DFT results

Formula	Space group	Case	Method	Remark	Result
amorphous SiO2 surface with 4.1 OH groups per nm²	-	band of the bend of OH bonded to Si (mixed with the Si-O stretch of OH bonded to Si; the lower in wavenumber of 2 such; one mode per cell) at the reacting site before the step O-H* + O-Hf(C5H5)(NMe2)2* → (O)2Hf(C5H5)(NMe2)* + HNMe2 (earlier: HfCp(NMe2)3 binds at O-H and loses NMe2 as HNMe2), cell area 1.5 nm²	GGA-PBEsol	such values missed their lab check in r2SCAN+rVV10; one small patch, and a learned potential made the glass	harmonic wavenumber 1070 cm-1
bare m-ZrO2(001) surface	-	ordered monolayer of the phosphonic acid C12H27O3P (R-PO(OH)2 → RPO3H* + H*, R = dodecyl, H* on a surface anion), surface density 3.73 molecules per nm², 1 in each cell	r2SCAN+rVV10 on rev-vdW-DF2 geometries	not checked against measurements; the surface may rebuild to a lower form; includes a rearrangement of the surface	reaction energy per molecule (from the uncoated surface and the gas, negative if favourable) -4.51 eV
short-circuited metal-insulator-metal stack (metal: Pt(111), insulator: wurtzite AlN(0001))	-	8 cation planes thick, fcc Pt strained to fit the film, single domain, with 1/3 F added for each outermost cation at its top interface, at the bottom electrode	PBEsol on r2SCAN+rVV10 geometries	the same calculation in r2SCAN+rVV10 missed its lab check; an electrode reconstructed; an interface reacted; includes any change in the interface's bonding	change in the electron barrier on polarization switching (pointing away from the electrode minus toward it) -0.07 eV
fluorinated bixbyite Y2O3(111), F areal density 3.1 × 10¹⁴ cm⁻²	-	ligand transfer F* + AlCl(CH3)2 → CH3* + AlFCl(CH3), which hands CH3 to a top Y atom (originally bonded to 3 O and 3 F), 1.94 nm² surface cell	RPBE//r2SCAN+rVV10	r2SCAN+rVV10 missed its lab check on barriers; no saddle was found; the ligand ends on another atom; the reagent may bind far more strongly at the surface's O	activation barrier (from the adsorbed state) 2.26 eV
clean Ru(0001) surface	-	band of the Mo-F stretch of F bonded to Mo and Ru (the higher in wavenumber of 2 such; one mode per cell) at the reacting site after the step MoF6 → MoF5* + F*, cell area 1.0 nm²	GGA-PBEsol	the product may have lower forms	mean length of the stretching bonds 1.976 Å
amorphous mixed oxide of indium, gallium and zinc in the atomic proportions 3:1:2	-	O atom (bonded to 2 In, 1 Ga and 1 Zn; 3.22 Å from the defect) at an O vacancy holding two H (charge +2; as one H on metal and a hydroxyl; the missing O was bonded to 4 In; nearest metals In at 2.1 Å, In at 2.3 Å, In at 2.3 Å, In at 2.6 Å and Ga at 3.5 Å)	r²SCAN	not checked against measurements; a learned potential made the glass; without the cell's charged background, about 0.2 eV higher per unit of positive charge; with the core hole its sign may differ	initial-state O 1s binding-energy shift (relative to its element's mean in the defect-free film) 0.60 eV; initial-state O 1s binding-energy shift (relative to the same atom without the defect) 0.24 eV
Ge4SeS3	P-1	Li atom occupying a Ge lattice site, ordered alloy, 2i site, 3 S neighbors at 2.44 Å on average, most favorable growth conditions for the defect, Δμ_Li = -2.18 eV, Δμ_Ge = 0 eV relative to the elements	r2SCAN+rVV10 with HSE06 band edges	not checked against measurements	formation energy with Fermi level at valence band top (charge -1) 0.99 eV; formation energy with Fermi level in mid gap 0.18 eV
amorphous indium-zinc oxide (2:1 In:Zn)	-	O atom (neighbours In at 2.07 Å (which has 5 O), In at 2.13 Å (5 O), In at 2.15 Å (6 O)), quenched sample no. 3, free of defects	r²SCAN	not checked against measurements; a learned potential made the glass	initial-state O 1s binding-energy shift (relative to its element's mean in the defect-free film) -0.25 eV
Al replacing Si near the interface of SiO2 on the polar Al0.25Ga0.75N surfaces	-	a-SiO2/Al0.25Ga0.75N(000-1) N-face, interface 2, 3.8 Å into the a-SiO2, site bonded to 4 O	HSE	one site in one model; shallow levels aren't counted	stable charge with the Fermi level at the VBM of Al0.25Ga0.75N 0.00 e; stable charge with the Fermi level at the CBM of Al0.25Ga0.75N -1 e
the reaction HfH(Cp)* → Hf(Cp)* + H* on Hf/N-terminated HfN(100)	-	-	harmonic transition-state theory on rev-vdW-DF2	this method missed its lab check on barriers	log10 of the forward rate constant in s⁻¹ (200 °C) 0.5; log10 of the forward rate constant in s⁻¹ (300 °C) 2.8; log10 of the forward rate constant in s⁻¹ (400 °C) 4.4; log10 of the backward rate constant in s⁻¹ (300 °C, per site at unit coverages) 9.8
amorphous gallium-zinc oxide (1:5 Ga:Zn)	-	O atom (bonded to 1 Ga and 2 Zn at 1.79 to 1.93 Å), quenched sample no. 5, free of defects	LAK on r2SCAN geometries	such values missed their lab check; a learned potential made the glass; the sign means little, as η is near 1	quadrupole coupling C_Q of ¹⁷O 3.41 MHz
NH2- and NH-covered beta-phase Si3N4(0001) (6.0 and 6.0 per nm², respectively)	-	surface N atom (bonded to H and Si, and to V of the adsorbate; donating an H bond to N; level with the adsorbate-free surface's top heavy atom) beside the adsorbed product of the step N-H* + VOCl3 → N-VOCl2* + HCl, θ = 0.67 nm⁻²	r2SCAN ΔSCF on r2SCAN+rVV10 geometries	its lab check passed, but had no case like this; the product may have lower forms	initial-state part of the N 1s shift (relative to the substrate's own line) 1.52 eV
tetragonal (P42/nmc) HfO2 with Si on 6.25% of the cation sites and Ce on 6.25% of the cation sites	-	stress-free, one quasi-random Hf28Si2Ce2O64 cell	DFT-LDA	the same calculation in r2SCAN+rVV10 missed its lab check; the tetragonal cell is distorted, and is tetragonal only on average	energy relative to the polar Pca21 phase -56.2 meV per formula unit
amorphous mixed oxide of indium, gallium and zinc in the atomic proportions 3:2:1	-	O atom (bonded to 2 In and 1 Ga at 1.87 to 2.12 Å), quenched sample no. 7, free of defects	LAK on r2SCAN geometries	such values missed their lab check; a learned potential made the glass	quadrupole coupling C_Q of ¹⁷O 4.80 MHz
α-aluminium oxide	R-3c	Na atom occupying an Al lattice site, charge -1, spin 1/2, about C1 symmetry, nucleus: Al with 6 O at 1.86 to 1.97 Å, 2.92 Å from the atom with the most spin	HSE	the isotropic part lacks core polarization	principal ²⁷Al hyperfine value (smallest in size) -5.23 MHz; principal ²⁷Al hyperfine value (middle in size) -6.97 MHz; principal ²⁷Al hyperfine value (largest in size) -7.59 MHz
amorphous HfO2 with 6.7 OH per nm²	-	C atom (bonded to 3 H and N; one of 6 alike) of intact adsorbed HfCp(NMe2)3, coverage 0.84 per nm²	r2SCAN ΔSCF on r2SCAN+rVV10 geometries	not checked against measurements; one small patch, and a learned potential made the glass; at best metastable, as a reacted form is lower; a bond of the surface opens	core-level C 1s binding-energy shift (relative to C bonded to 3 H and N in gaseous HfCp(NMe2)3) -0.57 eV; initial-state part of the C 1s shift (relative to C bonded to 3 H and N in gaseous HfCp(NMe2)3) 0.22 eV